First-principles data

## Nb5Pt3 (space group Cmmm)
DFT-LDA results
theoretical band gap: 0.0 eV

## hexagonal TeAsCl (space group P6₃mc), +2.4% axial strain in the [1-100] direction
DD-RSH-CAM results
theoretical band gap: 1.6 eV

## AuNi7 (space group Fm-3m)
EAM (force field) results
shear modulus (Hill average): 69.46 GPa
Young's modulus (Hill average): 183.2 GPa
elastic constant C11: 221.7 GPa
elastic constant C12: 141.9 GPa
elastic constant C44: 100.6 GPa
Poisson's ratio (Hill average): 0.319

## hexagonal ScZrIn (space group P6₃/mmc)
MS1 results
formation energy: -0.4 eV per atom